Computed values

Crystal & Space group & Case & Functional & Remark & Result \\
\hline
Cd4STe3 & Amm2 & As substituting for Te (site 2 of 2), 1 in 12 & HSE06 & doubtful: it includes the strain energy of another functional's geometry & substitutional energy 1.9 eV \\
In$_{3}$Al$_{2}$AsSb$_{4}$ & C2 & - & r2SCAN+SOC & doubtful: it includes the strain energy of another functional's geometry & E$_{f}$ -0.3 eV per atom \\
Sc$_{5}$AlN$_{6}$ & Cmmm & (010) slab, 6.6 Å slab & HSE06 & - & computed E$_{g}$ 1.6 eV \\
Sr$_{2}$PdSn$_{3}$ & Fmmm & Li dopant on a Pd site (Li$_\text{Pd}$), site fraction 1/4 & PBEsol & - & substitutional energy 0.4 eV \\
rhombohedral Ba$_{2}$BiTaO$_{6}$ & - & In dopant on a Bi site (In$_\text{Bi}$), site fraction 1/4 & r2SCAN & - & a 6.032 Å; cell parameter along the c axis 14.66 Å; average nearest-neighbor distance at the 6-coordinate dopant site 2.222 Å; atomic volume change ΔΩ/Ω$_{0}$ -2.417 % \\
TaAu$_{5}$ & P$\bar{6}$2m & - & HSE12s & - & mean density of states in a window of roughly ±0.2 eV centred on E$_{F}$ 0.295 states/eV per atom \\
K$_{2}$TlSbCl$_{6}$ & R3 & neutral K vacancy (V$_\text{K}$) (site 2 of 2), 30-atom host supercell & r2SCAN+D3(BJ)-ATM & doubtful: the moment doesn't fit the electron count, so bands are partly filled on this k-mesh & computed largest spacing between adjacent energy levels near the Fermi level 2.450 eV; computed energy gap between occupied and unoccupied states 0.000 eV \\
Sr8In2P & P-1 & neutral Sr vacancy (6-fold site), 33-atom cell & r2SCAN & - & mean density of states in a window of roughly ±0.4 eV centred on E$_{F}$ 0.807 states/eV per atom \\
Ca$_{3}$PdAl$_{3}$Ge$_{2}$ & P$\bar{6}$2m & (10$\bar{1}$0) slab, 18.0 Å slab & PBEsol & - & E$_{surf}$ 1.1 J m⁻² \\
FePtNi & - & (100) film, about 8 Å thick (on the ordered crystal's own axes) & MS-PBEl & - & E$_{vac}$ − E$_{F}$ 4.9 eV \\
CoAl$_{3}$ & P$\bar{1}$ & neutral Al vacancy (V$_\text{Al}$) (site 5 of 7), 32-atom host supercell & PBEsol & - & mean density of states in a window of roughly ±0.4 eV centred on E$_{F}$ 0.386 states/eV per atom \\
O3-NaTiS$_{2}$ & - & (11$\bar{2}$0) slab, 10.4 Å slab & PBEsol & - & E$_{vac}$ − E$_{F}$ 3.6 eV \\